Calculated properties

Crystal, Symmetry, Method, Result
filled skutterudite Fe4PrAs12, -, r2SCAN, frequency of the uppermost As NQR line 58.4 MHz
AlMnSr2O6, "Fm-3m, No. 225", r²SCAN+U, frequency of the uppermost O NQR line 1.08 MHz
YbLiFr2I6, "Fm-3m, No. 225", r²SCAN+rVV10, frequency of the uppermost I NQR line 76.9 MHz
Fe4NaSb12 skutterudite, -, r2SCAN, frequency of the uppermost Sb NQR line 68.9 MHz
Fr2NaAmI6, Fm-3m, r²SCAN+rVV10, frequency of the uppermost I NQR line 61.5 MHz
Ag2CrO4, Fd-3m, r2SCAN, frequency of the uppermost O NQR line 0.869 MHz
A-site-ordered perovskite V4Cu3NaO12, -, r2SCAN, frequency of the uppermost O NQR line 0.654 MHz
ScBa2AsO6, "Fm-3m, No. 225", r2SCAN, frequency of the uppermost O NQR line 2.07 MHz
cubic double perovskite strontium nickel molybdate, -, r²SCAN+U, frequency of the uppermost O NQR line 0.489 MHz
cesium silver antimony bromide double perovskite, -, r²SCAN+rVV10, frequency of the uppermost Br NQR line 113 MHz
Ba2RuIrGa6, Fm-3m, r2SCAN, frequency of the uppermost Ga NQR line 42.6 MHz
NaRb2SbCl6, "Fm-3m, No. 225", r²SCAN+rVV10, frequency of the uppermost Cl NQR line 9.28 MHz
CdRh2O4, Fd-3m, r2SCAN, frequency of the uppermost O NQR line 0.201 MHz
LiTlHg2I6, R-3, r²SCAN+rVV10, frequency of the uppermost I NQR line 266 MHz
RbLi2SbI6, R-3, r²SCAN+rVV10, frequency of the uppermost I NQR line 170 MHz
NbRhRa2O6, "Fm-3m, No. 225", r2SCAN, frequency of the uppermost O NQR line 1.67 MHz
double perovskite barium magnesium rhenium oxide, -, r2SCAN, frequency of the uppermost O NQR line 0.578 MHz
Sn2InSb, "I-42d, No. 122", r²SCAN+rVV10, frequency of the uppermost Sb NQR line 4.85 MHz
CrRbCs2Cl6, "Fm-3m, No. 225", r²SCAN+U+rVV10, frequency of the uppermost Cl NQR line 10.7 MHz
YLiRb2Cl6, "Fm-3m, No. 225", r²SCAN+rVV10, frequency of the uppermost Cl NQR line 3.52 MHz
Fr2RbCmCl6, "Fm-3m, No. 225", r²SCAN+rVV10, frequency of the uppermost Cl NQR line 1.41 MHz
Li2NiPdH6, Fm-3m, r2SCAN, frequency of the uppermost H NQR line 0.062 MHz
CuYCs2Br6, "Fm-3m, No. 225", r²SCAN+rVV10, frequency of the uppermost Br NQR line 55.4 MHz
SnLiS2, "R-3m, No. 166", r2SCAN, frequency of the uppermost S NQR line 1.28 MHz